At the r²SCAN level, an O atom (bonded to 1 In, 1 Ga and 1 Zn; 3.29 Å from the defect) at an O vacancy holding one H (charge -1; as H on metal; the missing O was bonded to 2 Ga and 1 Zn; nearest metals Ga at 1.8 Å, Ga at 1.9 Å, Zn at 2.4 Å, Zn at 3.1 Å and Zn at 3.3 Å) in InGaZnO4 in a low-density amorphous state at 5.24 g/cm³ (remark: not checked against measurements; a learned potential made the glass; metals trap two of the electrons, and in HSE06 such forms are almost never as stable as charge +1; without the cell's charged background, about 0.2 eV higher per unit of positive charge; with the core hole its sign may differ) shows an initial-state O 1s binding energy relative to the average for oxygen in the defect-free film of -0.01 eV and an initial-state O 1s core-level binding energy shift relative to the same atom in the defect-free structure of 0.34 eV.
According to HSE06 + transition-state theory with a kT/h prefactor, an N dangling bond (backed by two Si) near the interface of Si3N4 on Si(001) (0.0 Å into the Si from interface 2, total charge +1, reaction: among the atoms of N-H + H in a bond of the channel, a step that breaks Si-H and Si-H and forms Si-Si and N-H) (remark: one path at one site in one model; a more direct path may be much lower; this method missed its lab check) has a log10(k_reverse [s⁻¹]) at 125 °C, incl. ZPE of -13.9 and a log10(k_reverse [s⁻¹]) at 400 °C, incl. ZPE of -2.7.
According to transition-state theory on optB88-vdW//r2SCAN+rVV10, the reaction O-H* + SiMe3(OMe) → O-SiMe3* + MeOH (SiMe3(OMe) = methoxytrimethylsilane) on a-HfO2 (6.7 OH/nm²) (1.19 nm² cell, gas at 10 Pa) (remark: r2SCAN+rVV10 missed its lab check on sticking probabilities; one patch of a glass that a learned potential made) has an Arrhenius activation energy at 250 °C, relative to the adsorbed state of 1.11 eV, a log10 of the rate constant from the adsorbed state in s⁻¹ at 250 °C of 1.0, a log10(k_rev/s⁻¹) at 250 °C of 3.4 and a log10 of the reaction probability per impingement at T = 250 °C of -6.1.
At the HSE06 level, a pair made of a boron-on-silicon substitution and oxygen at an interstitial site in 4H-SiC [P63mc] (in its lowest form at each charge) (remark: not checked against measurements) shows a lowest diagonal component of the elastic dipole tensor in its principal axes, for charge state -1 and a Fermi level at the valence band edge (positive if it swells the crystal) of -4.2 eV, a P2 (principal elastic dipole components ordered P1 ≤ P2 ≤ P3, positive = expansive), q = -1, EF = E_VBM of -3.9 eV and a P_max(q = -1, EF = E_VBM), largest eigenvalue of the elastic dipole tensor (positive = expansion) of 21.4 eV.
At the r²SCAN level, In replacing Ru at the I1 fault, (0001) plane, in Ru [P63/mmc] shows a QTAIM charge of In in the site adjacent to the fault plane of 0.56 e, a distance between indium and its closest atom, for In on the site nearest the fault plane of 2.74 Å, an indium Bader net charge away from the fault (bulk-like site) of 0.58 e, a dNN(In) far from the fault of 2.718 Å and a V_rel (far from the fault) of 5.8 Å³.
According to HSE06 ΔSCF on r2SCAN+rVV10 geometries, a surface O atom (bonded to H and Si, and to Hf of the adsorbate; 0.3 Å below the adsorbate-free surface's top heavy atom) beside intact adsorbed HfCl4 on amorphous SiO2 after drying, with 1.4 free OH/nm² and exposed, strained Si centers (coverage 0.69 per nm²) (remark: its lab check passed, but had no case like this; one small patch, and a learned potential made the glass; the surface is metastable, as it has a lower form; at best metastable, as a reacted form is lower) has an O 1s binding energy (referenced to the vacuum level of the adsorbate-free surface, calibrated to one measured line) of 539.70 eV and an O 1s BE shift from the substrate signal of 1.55 eV.
According to HSE06, zinc at an interstitial site in zinc blende InSb (with the pure elements as reservoirs) (remark: an unsure finite-size correction; a lower state may be missing; not checked against measurements) has a midgap formation energy of 1.26 eV, a defect charge state q (EF at midgap) of 2 e, a defect formation energy at the valence band maximum (q = +2) of 0.90 eV and a defect formation energy at the valence band maximum (q = +1) of 1.08 eV.
According to LDA on r2SCAN+rVV10 geometries, a shorted capacitor of polar (Pca21) Hf0.5Zr0.5O2 (001) between W(110) electrodes (8 cation planes thick, ordered alloy, bcc W strained to fit the film, abrupt single-domain model, polarization counted from cubic fluorite, with 1/2 O added and 1/2 H added for each outermost cation at its top interface, polarized toward the top interface) (remark: the same calculation in HSE06 missed its lab check) has an electron barrier Φe at the interface with negative bound polarization charge of 1.26 eV, a conduction-band offset from the electrode Fermi level (P toward the interface) of 1.35 eV, a p-type Schottky barrier with polarisation pointing away from the interface of 2.74 eV and a hole SBH at the interface on the head side of the polarization vector of 2.65 eV.
According to rev-vdW-DF2, the reaction MoO2Cl2* + H* → MoO2Cl* + HCl* on Si-terminated hexagonal MoSi2(10-11) (remark: this method missed its lab check; the saddle is only one stage's, and another may be higher; DFT didn't follow the whole path) has an ETS − EIS, with the reactants adsorbed separately as the initial state of 1.45 eV.
At the DD-RSH-CAM level, vanadium (V, which isn't a vacancy) on Ti's site in rutile TiO2 [P42/mnm] (remark: a charge may not be stable; this method missed its lab check on levels) shows a ZPL energy for hole capture by the -1 charge state of 2.09 eV, a lattice relaxation energy for hole capture by the -1 charge state of 1.01 eV, a mean energy of the phonons coupled to hole capture by a centre of charge -1 of 83 meV, a HR factor S, lower limit (h⁺ capture, charge state -1) of 12.2, a classical energy barrier for hole capture by multiphonon emission at charge -1 of 0.29 eV and a luminescence band maximum for radiative capture of a hole by the defect with charge -1 of 1.08 eV.
According to LAK + Boltzmann transport with a constant mean free path, TiP-type HfP (r2SCAN structure) (remark: the same calculation in r2SCAN missed its lab check) has an initial slope dρ_H/dB of the ordinary Hall resistivity for B ∥ a at 295 K (negative if electron-like) of -13.9 ×10⁻¹⁰ m³/C, an ordinary weak-field Hall coefficient at 295 K with the field along the c axis (negative for electron-like carriers) of -5.30 ×10⁻¹⁰ m³/C and an ordinary ⟨RH⟩ (295 K, B → 0, orientation average) of -11.0 ×10⁻¹⁰ m³/C.
According to LDA, polar orthorhombic (Pca21) Hf0.5Zr0.5O2 with Ti on 6.25% of the cation sites ((111) film at +3% biaxial strain, one quasi-random Hf15Zr15Ti2O64 cell, single domain, axis 1 the long one and 3 along the polarization as counted from fluorite) (remark: not checked against measurements; linear only in small strains; functionals disagree widely) has a piezoelectric charge constant d33,f of a clamped film, perpendicular to the film plane of 2.67 pm/V.
According to r2SCAN+rVV10, a wurtzite Al0.75Sc0.25N(0001) film sandwiched between two Mo(110) electrodes under short-circuit boundary conditions (8 cation planes thick, ordered alloy with zigzag chains of the rarer cation, bcc Mo strained to fit the film, abrupt single-domain model) (remark: this method missed its lab check; the electrode is strained by up to 6.3%; includes any change in the interface's bonding) has a ΔΦB for electrons (P away from electrode − P toward electrode) of -0.81 eV, a change in electron barrier height on polarisation reversal (away from the electrode minus towards it, rescaled to a thick film) of -0.77 eV and an effective screening length of the metal–ferroelectric interface of -0.029 Å.
At the scalar-relativistic r2SCAN level, a two-atom system of uncharged Be and V in free space (lowest electronic state found) shows a HOMO energy at 0.3 Å of -4.60 eV, a HOMO energy at 0.35 Å of -4.64 eV, a HOMO energy at 0.4 Å of -4.64 eV, a HOMO energy at 0.45 Å of -3.87 eV, a HOMO energy at 0.5 Å of -3.27 eV and a HOMO energy at 0.6 Å of -2.70 eV.
At the HSE06-D3(BJ)//r2SCAN+rVV10 level, the ligand transfer F* + SiHCl(CH3)2 → Cl* + SiHF(CH3)2, which hands Cl to a top Zn atom (originally bonded to 4 F and 1 O) on fluorinated wurtzite ZnO(10-10) with 11.9 F/nm² (1.34 nm² cell) (remark: r2SCAN+rVV10 missed its lab check on barriers; a lower path may exist; the surface is metastable, as it has a lower form) shows an intrinsic barrier from the adsorbed state of 0.55 eV, a TS energy relative to separated reactants of -0.03 eV, a reverse barrier height referenced to the adsorbed products of 0.94 eV and an overall energy barrier, desorption included (largest energy rise from any state to any later state) of 0.55 eV.
According to transition-state theory on HSE06-D3(BJ)//r2SCAN+rVV10, the etch step (*Ge)2(*SiCl)GeCl + HCl(g) → (*Ge)2GeCl2 + *SiHCl (HCl breaking the Ge-Si dimer bond) on dimerized Si0.5Ge0.5(100)-(2×1) with all dimer atoms singly capped by chlorine (at the Ge that starts bonded to Cl at 2.16, Ge at 2.44, Ge at 2.45 and Si at 2.47 Å, whose 2.47 Å bond breaks, 1.22 nm² cell) (remark: r2SCAN+rVV10 missed its lab check on barriers; one random arrangement of the alloy) has a log10 of the forward rate per vacant site (s⁻¹) from the gas at a reactant partial pressure of 1 Torr and 25 °C of -24.3, a log10 of the forward rate per vacant site (s⁻¹) from the gas at a reactant partial pressure of 1 Torr and 250 °C of -12.7, a log10 of the forward rate per vacant site (s⁻¹) from the gas at a reactant partial pressure of 1 Torr and 600 °C of -6.4, a log10 of the rate constant in s⁻¹ for reaction from the adsorbed state at 25 °C of -18.0 and a log10 of the rate constant in s⁻¹ for reaction from the adsorbed state at 250 °C of -5.4.